Computed values

Within PBEsol+SOC, cubic GaCoSc$_{2}$ in Fm-3m, cubic (remark: not the ground state) is found to have a net magnetization of 0.0 Bohr magnetons per atom.
Within HSE06 hybrid DFT, triclinic Ga$_{4}$AlN$_{3}$As$_{2}$ in P1, triclinic is found to have a ρ of 5.551 g/cm3, a ⟨d$_{NN}$⟩ of 2.049 Å, a lattice parameter a of 4.935 Å, a cell parameter along the b axis of 5.962 Å, a unit cell dimension c of 6.059 Å and an avg. distance from Al to its 2 NNs of 1.939 Å.